Relaxed structures from a DFT study of N on O's site in HfZrO4 (Pc)

They can include metastable forms and reference structures, such as a clean host or a free molecule. Learned potentials proposed many of the starting structures, and made any amorphous part.

A periodic cell (Hf24NO95Zr24, net moment 1 μB), relaxed in HSE06:
144
Lattice="-5.2731 -10.1022 5.0861 -5.25 5.0511 -10.1482 5.2808 -5.0511 -10.1641" pbc="T T T"
Zr -0.135 -1.175 -17.813
O -1.374 -4.857 -16.488
O -1.392 0.22 -16.5
N -0.704 -2.212 -15.962
Hf -2.428 -6.225 -15.223
Hf 0.231 -3.944 -15.215
Hf -2.453 -1.14 -15.222
O -3.803 -5.222 -13.961
O -1.17 -4.887 -13.95
O -1.178 0.18 -13.97
O -3.826 -0.157 -13.944
O -4.545 -7.916 -13.422
O -1.91 -7.24 -13.426
O -4.544 -2.865 -13.423
O 0.722 -2.879 -13.421
O -1.94 -2.152 -13.374
Zr -2.769 -8.917 -12.684
Zr -5.401 -6.231 -12.681
Zr -0.135 -6.247 -12.674
Zr -2.766 -3.856 -12.677
Zr 2.499 -3.861 -12.689
Zr -0.145 -1.193 -12.694
Zr -2.77 1.194 -12.68
O -4.047 -10.309 -11.411
O -1.404 -9.922 -11.417
O -4.03 -5.232 -11.411
O 1.234 -5.231 -11.413
O -1.399 -4.87 -11.408
O 3.868 -4.866 -11.432
O -4.029 -0.179 -11.407
O -1.394 0.188 -11.417
O -3.34 -7.914 -10.88
O -5.965 -7.231 -10.87
O -0.71 -7.249 -10.878
O -3.339 -2.859 -10.866
O 1.932 -2.858 -10.879
O -5.968 -2.189 -10.87
O -0.702 -2.191 -10.873
O -3.338 2.203 -10.888
Hf -5.079 -8.926 -10.153
Hf 0.192 -8.928 -10.152
Hf 2.819 -6.219 -10.166
Hf -2.439 -1.174 -10.152
Hf -2.444 -11.285 -10.15
Hf -2.445 -6.229 -10.146
Hf -5.073 -3.874 -10.145
Hf 0.19 -3.872 -10.149
Hf -5.07 1.183 -10.147
O -3.82 -10.282 -8.887
O -1.184 -9.927 -8.889
O -3.816 -5.228 -8.882
O 1.446 -5.23 -8.886
O -6.448 -4.87 -8.878
O -1.185 -4.874 -8.884
O 4.068 -4.857 -8.914
O -3.817 -0.175 -8.882
O -6.448 0.182 -8.877
O -1.184 0.181 -8.89
O 3.352 -7.233 -8.36
O 0.713 -2.865 -8.351
O -4.528 2.194 -8.372
O -1.915 -12.281 -8.343
O -4.549 -7.919 -8.347
O 0.72 -7.922 -8.348
O -7.181 -7.23 -8.341
O -1.915 -7.234 -8.345
O -4.55 -2.872 -8.338
O -7.18 -2.177 -8.339
O -1.919 -2.178 -8.344
Zr -0.142 -11.283 -7.612
Zr -2.781 -8.921 -7.611
Zr 2.492 -8.918 -7.62
Zr -5.408 -6.236 -7.606
Zr -0.144 -6.235 -7.611
Zr -8.041 -3.863 -7.601
Zr -2.775 -3.865 -7.605
Zr 2.486 -3.855 -7.618
Zr -5.407 -1.188 -7.611
Zr -0.143 -1.178 -7.616
Zr -2.775 1.188 -7.609
O -4.037 -10.286 -6.339
O 1.237 -10.275 -6.344
O -1.401 -9.915 -6.341
O -9.302 -5.225 -6.33
O -4.038 -5.235 -6.335
O 1.223 -5.224 -6.338
O -6.67 -4.864 -6.33
O -1.405 -4.87 -6.338
O -4.013 -0.213 -6.339
O -1.395 0.186 -6.342
O -0.711 -12.289 -5.806
O -3.342 -7.909 -5.802
O 1.952 -7.897 -5.81
O -5.977 -7.243 -5.798
O -0.7 -7.242 -5.799
O -3.338 -2.868 -5.79
O -8.61 -2.846 -5.796
O 1.917 -2.85 -5.806
O -5.974 -2.187 -5.794
O -0.711 -2.192 -5.81
O -3.334 2.173 -5.783
Hf 0.188 -13.966 -5.081
Hf -2.447 -11.273 -5.075
Hf -5.079 -8.925 -5.073
Hf 0.193 -8.922 -5.073
Hf -7.709 -6.224 -5.064
Hf -2.447 -6.228 -5.071
Hf -5.079 -3.874 -5.068
Hf 0.181 -3.867 -5.071
Hf -2.433 -1.184 -5.074
O -3.823 -10.275 -3.809
O -1.186 -9.919 -3.814
O -9.08 -5.21 -3.808
O -3.822 -5.229 -3.806
O -6.451 -4.876 -3.801
O -1.195 -4.872 -3.808
O -3.805 -0.199 -3.787
O -1.185 0.177 -3.813
O -1.927 -12.271 -3.266
O -4.556 -7.919 -3.269
O -7.187 -7.231 -3.261
O -1.924 -7.229 -3.268
O -4.56 -2.874 -3.262
O 0.71 -2.856 -3.276
O -1.917 -2.187 -3.27
Zr -2.784 -8.914 -2.532
Zr -5.416 -6.237 -2.525
Zr -0.152 -6.231 -2.531
Zr -2.785 -3.865 -2.531
Zr -0.15 -1.179 -2.533
O -4.042 -10.281 -1.26
O -1.412 -9.912 -1.263
O -4.047 -5.231 -1.256
O -1.414 -4.866 -1.26
O -3.353 -7.903 -0.725
O -5.985 -7.243 -0.717
O -3.358 -2.852 -0.724
O -0.722 -2.186 -0.723
Hf -2.453 -11.275 0.005
Hf -5.086 -8.924 0.008
Hf -2.454 -6.227 0.004
O -3.827 -10.272 1.271
O -3.831 -5.227 1.272
O -4.563 -7.916 1.812

A periodic cell (Hf24NO95Zr24, charge -1), relaxed in HSE06:
144
Lattice="-5.2731 -10.1022 5.0861 -5.25 5.0511 -10.1482 5.2808 -5.0511 -10.1641" pbc="T T T"
Zr -0.168 -1.244 -17.697
O -1.42 -4.931 -16.494
O -1.391 0.247 -16.486
N -0.75 -2.22 -15.997
Hf -2.446 -6.242 -15.215
Hf 0.175 -3.841 -15.239
Hf -2.389 -1.198 -15.237
O -3.817 -5.23 -13.951
O -1.187 -4.871 -13.959
O -1.181 0.188 -13.955
O -3.83 -0.171 -13.948
O -4.544 -7.911 -13.416
O -1.907 -7.235 -13.417
O -4.556 -2.877 -13.405
O 0.719 -2.882 -13.406
O -1.935 -2.163 -13.374
Zr -2.769 -8.927 -12.682
Zr -5.404 -6.236 -12.673
Zr -0.134 -6.232 -12.694
Zr -2.776 -3.867 -12.679
Zr 2.491 -3.869 -12.697
Zr -0.144 -1.189 -12.696
Zr -2.775 1.175 -12.69
O -4.011 -10.275 -11.417
O -1.389 -9.917 -11.411
O -4.033 -5.229 -11.405
O 1.228 -5.228 -11.418
O -1.4 -4.869 -11.412
O 3.869 -4.867 -11.431
O -4.03 -0.183 -11.405
O -1.398 0.184 -11.411
O -3.342 -7.903 -10.874
O -5.961 -7.227 -10.855
O -0.704 -7.244 -10.874
O -3.337 -2.862 -10.859
O 1.93 -2.864 -10.874
O -5.968 -2.192 -10.868
O -0.701 -2.191 -10.872
O -3.335 2.195 -10.887
Hf -2.439 -11.278 -10.151
Hf -5.075 -8.932 -10.153
Hf 2.827 -6.22 -10.169
Hf 0.189 -3.875 -10.152
Hf 0.203 -8.92 -10.14
Hf -2.44 -6.231 -10.146
Hf -5.077 -3.872 -10.138
Hf -2.439 -1.178 -10.148
Hf -5.07 1.182 -10.141
O -3.818 -10.281 -8.884
O -1.178 -9.928 -8.88
O -3.816 -5.233 -8.877
O 1.44 -5.234 -8.895
O -6.447 -4.877 -8.87
O -1.186 -4.875 -8.881
O 4.063 -4.874 -8.891
O -3.809 -0.186 -8.88
O -6.428 0.169 -8.87
O -1.181 0.174 -8.883
O 3.335 -7.258 -8.428
O 0.712 -2.869 -8.353
O -4.52 2.188 -8.377
O -1.92 -12.283 -8.341
O -4.552 -7.925 -8.338
O 0.712 -7.916 -8.343
O -7.185 -7.234 -8.335
O -1.921 -7.237 -8.345
O -4.552 -2.877 -8.334
O -7.18 -2.195 -8.342
O -1.918 -2.185 -8.343
Zr -0.14 -11.287 -7.6
Zr -2.782 -8.92 -7.605
Zr 2.51 -8.889 -7.569
Zr -5.413 -6.244 -7.599
Zr -0.143 -6.237 -7.606
Zr -8.044 -3.868 -7.592
Zr -2.779 -3.868 -7.604
Zr 2.488 -3.874 -7.623
Zr -5.41 -1.189 -7.591
Zr -0.145 -1.189 -7.605
Zr -2.78 1.183 -7.605
O -4.043 -10.289 -6.335
O 1.208 -10.288 -6.325
O -1.416 -9.923 -6.331
O -9.311 -5.238 -6.329
O -4.04 -5.237 -6.329
O 1.229 -5.229 -6.349
O -6.678 -4.877 -6.324
O -1.408 -4.87 -6.335
O -4.044 -0.179 -6.336
O -1.403 0.18 -6.338
O -0.714 -12.3 -5.793
O -3.35 -7.911 -5.798
O 1.86 -7.906 -5.801
O -5.975 -7.248 -5.791
O -0.732 -7.246 -5.802
O -8.621 -2.86 -5.797
O -3.348 -2.857 -5.799
O 1.913 -2.846 -5.811
O -5.984 -2.216 -5.788
O -0.716 -2.197 -5.804
O -3.316 2.185 -5.793
Hf 0.18 -13.994 -5.056
Hf -2.45 -11.287 -5.065
Hf -5.083 -8.931 -5.067
Hf 0.169 -8.927 -5.068
Hf -7.72 -6.231 -5.054
Hf -2.451 -6.229 -5.069
Hf -5.081 -3.88 -5.062
Hf 0.191 -3.88 -5.075
Hf -2.455 -1.172 -5.071
O -3.826 -10.28 -3.803
O -1.201 -9.928 -3.798
O -9.059 -5.194 -3.814
O -3.82 -5.231 -3.794
O -6.442 -4.88 -3.794
O -1.197 -4.872 -3.808
O -3.811 -0.2 -3.784
O -1.189 0.179 -3.813
O -1.928 -12.279 -3.257
O -4.555 -7.921 -3.264
O -7.18 -7.234 -3.255
O -1.925 -7.234 -3.269
O -4.559 -2.872 -3.266
O 0.713 -2.859 -3.284
O -1.922 -2.186 -3.277
Zr -2.786 -8.916 -2.526
Zr -5.41 -6.235 -2.518
Zr -0.15 -6.23 -2.534
Zr -2.784 -3.861 -2.525
Zr -0.152 -1.185 -2.539
O -4.047 -10.279 -1.256
O -1.417 -9.914 -1.252
O -1.415 -4.87 -1.256
O -4.042 -5.233 -1.243
O -0.724 -2.202 -0.752
O -3.351 -7.901 -0.721
O -5.978 -7.241 -0.712
O -3.364 -2.847 -0.739
Hf -2.454 -11.283 0.011
Hf -5.086 -8.922 0.011
Hf -2.452 -6.221 0.021
O -3.829 -10.272 1.272
O -3.81 -5.21 1.294
O -4.564 -7.913 1.809

A periodic cell (Hf24NO95Zr24, net moment 1 μB), relaxed in HSE06:
144
Lattice="-5.2731 -10.1022 5.0861 -5.25 5.0511 -10.1482 5.2808 -5.0511 -10.1641" pbc="T T T"
Zr -0.12 -1.188 -17.774
O -1.389 -4.872 -16.495
O -1.38 0.181 -16.497
O -0.667 -2.212 -15.971
Hf -2.431 -6.23 -15.227
Hf 0.206 -3.885 -15.23
Hf -2.399 -1.201 -15.233
O -3.81 -5.248 -13.959
O -1.176 -4.878 -13.963
O -1.151 0.173 -13.963
N -3.828 -0.284 -13.948
O -4.545 -7.925 -13.412
O -1.906 -7.236 -13.423
O -4.578 -2.937 -13.369
O 0.729 -2.869 -13.431
O -1.899 -2.195 -13.415
Zr -2.767 -8.918 -12.682
Zr -5.401 -6.236 -12.678
Zr -0.142 -6.233 -12.678
Zr -2.781 -3.873 -12.681
Zr 2.493 -3.861 -12.684
Zr -0.128 -1.185 -12.686
Zr -2.751 1.209 -12.699
O -4.012 -0.199 -11.461
O -4.025 -10.289 -11.411
O -1.396 -9.921 -11.414
O -4.03 -5.246 -11.404
O 1.232 -5.234 -11.398
O -1.399 -4.87 -11.409
O 3.863 -4.869 -11.418
O -1.391 0.187 -11.423
O -3.333 -7.91 -10.871
O -5.977 -7.248 -10.875
O -0.708 -7.247 -10.877
O -3.33 -2.868 -10.864
O 1.924 -2.858 -10.88
O -0.699 -2.192 -10.874
O -3.34 2.193 -10.886
O -5.975 -2.191 -10.848
Hf -2.439 -1.177 -10.165
Hf -5.07 1.168 -10.166
Hf -2.44 -11.283 -10.149
Hf -5.066 -8.925 -10.147
Hf 0.192 -8.923 -10.146
Hf -2.438 -6.227 -10.14
Hf 2.822 -6.226 -10.139
Hf -5.07 -3.871 -10.146
Hf 0.19 -3.872 -10.137
O -3.808 -10.277 -8.881
O -1.183 -9.925 -8.884
O -3.813 -5.225 -8.875
O -6.447 -4.866 -8.878
O -1.18 -4.877 -8.877
O 4.084 -4.877 -8.893
O -3.823 -0.18 -8.907
O -6.451 0.183 -8.884
O -1.192 0.182 -8.894
O 1.452 -5.227 -8.846
O -4.547 2.179 -8.362
O -1.918 -12.284 -8.341
O -4.546 -7.913 -8.346
O 0.714 -7.915 -8.34
O -7.176 -7.218 -8.345
O -1.909 -7.229 -8.332
O 3.347 -7.231 -8.339
O -4.553 -2.87 -8.336
O 0.712 -2.866 -8.338
O -7.191 -2.174 -8.329
O -1.919 -2.176 -8.35
Zr -0.145 -11.285 -7.607
Zr -2.776 -8.916 -7.606
Zr 2.486 -8.919 -7.61
Zr -5.404 -6.228 -7.605
Zr -0.145 -6.234 -7.583
Zr -8.045 -3.862 -7.595
Zr -2.778 -3.857 -7.606
Zr 2.49 -3.852 -7.586
Zr -5.416 -1.184 -7.61
Zr -0.15 -1.174 -7.622
Zr -2.781 1.185 -7.617
O -4.034 -10.284 -6.333
O 1.226 -10.289 -6.338
O -1.405 -9.918 -6.335
O -9.307 -5.231 -6.322
O -4.043 -5.227 -6.33
O 1.22 -5.226 -6.261
O -6.674 -4.869 -6.329
O -1.413 -4.865 -6.336
O -4.037 -0.187 -6.342
O -1.407 0.185 -6.342
O -0.716 -12.297 -5.8
O -3.355 -7.904 -5.803
O 1.919 -7.922 -5.797
O -5.984 -7.244 -5.801
O -0.719 -7.245 -5.784
O -8.613 -2.859 -5.785
O -3.346 -2.855 -5.792
O 1.908 -2.841 -5.797
O -5.979 -2.194 -5.798
O -0.725 -2.183 -5.809
O -3.336 2.185 -5.803
Hf 0.182 -13.974 -5.067
Hf -2.448 -11.279 -5.071
Hf -5.085 -8.922 -5.073
Hf 0.183 -8.93 -5.062
Hf -7.716 -6.228 -5.063
Hf -2.464 -6.219 -5.077
Hf -5.087 -3.87 -5.064
Hf -2.457 -1.167 -5.07
Hf 0.149 -3.827 -5.042
O -3.834 -10.283 -3.805
O -1.204 -9.937 -3.809
O -9.088 -5.229 -3.795
O -3.841 -5.232 -3.8
O -6.462 -4.874 -3.8
O -1.236 -4.856 -3.811
O -3.825 -0.179 -3.795
O -1.196 0.182 -3.807
O -1.928 -12.29 -3.266
O -4.567 -7.925 -3.264
O -7.192 -7.232 -3.262
O -1.949 -7.236 -3.277
O -4.56 -2.866 -3.261
O 0.708 -2.846 -3.271
O -1.923 -2.181 -3.273
Zr -0.198 -6.253 -2.553
Zr -2.796 -8.924 -2.529
Zr -5.419 -6.235 -2.523
Zr -2.797 -3.861 -2.527
Zr -0.162 -1.17 -2.523
O -4.051 -10.281 -1.257
O -1.414 -9.917 -1.262
O -4.047 -5.23 -1.252
O -1.412 -4.871 -1.264
O -3.356 -7.907 -0.722
O -5.984 -7.242 -0.713
O -3.354 -2.854 -0.712
O -0.727 -2.194 -0.72
Hf -2.455 -11.266 0.005
Hf -5.091 -8.921 0.013
Hf -2.458 -6.226 0.011
O -3.833 -10.272 1.275
O -3.834 -5.225 1.278
O -4.567 -7.918 1.815
